Mn at the Σ5 (310)[001] symmetric tilt grain boundary in fcc Rh, most stable site, one solute atom per 0.91 nm²; DFT (r2SCAN); minimum Mn-Rh distance from the solute: 2.68 angstrom; Bader charge of solute Mn: 0.94 e; on-site moment of the Mn solute by Hirshfeld population analysis: 4.02 μ_B; Voronoi volume of the Mn solute: 16.4 Å3